DFT results

With r²SCAN, we obtain for Mg<sub>3</sub>CdPd<sub>6</sub>Si<sub>2</sub> [R3m, No. 160] (remark: doubtful: the cell and its end members may not have kept one structure) an energy of mixing from Mg2Pd3Si and Cd2Pd3Si in the R-3m structure of -3.919 meV/atom.